rhombohedral MgS₂Te₂Zn₃ (R3m); r²SCAN+SOC (remark: doubtful: it includes the strain energy of another functional's geometry); E_f: -0.78 eV per atom
GeBiTe3 (P-31m); SCAN+rVV10; E_f: -0.11 eV per atom